Simulation summary

With PET-OMat-S (machine-learned potential), we obtain for rhombohedral VCrO$_3$ in R3c, #161 (remark: not the ground state) a volume per atom of 11 Å³ per atom.